{"compound": "Li3AuS2", "space_group": "No. 155", "method": "SG4", "remark": "doubtful", "hole effective mass (harmonic mean over directions) [m_e]": 2.824}
{"compound": "hexagonal Gd2O3", "system": "(11-20)-plane biaxial strain: +1.6%, cell clamped out of plane", "method": "r²SCAN", "hole effective mass (harmonic mean over directions) [m_e]": 1.023, "largest atomic spin magnetic moment [Bohr magnetons]": 6.752}